ordered Sr$_{0.75}$Ca$_{0.25}$F$_{2}$ (I4/mmm, tetragonal), Ag-on-Ca substitution, 1 in 4 / SevenNet-0 (machine-learned potential) / substitution energy: 8.4 eV
ScZrRuIr (F$\bar{4}$3m, cubic), Hf-on-Sc substitution, 1 in 8 / DFT (PBEsol) / substitution energy: 0.2 eV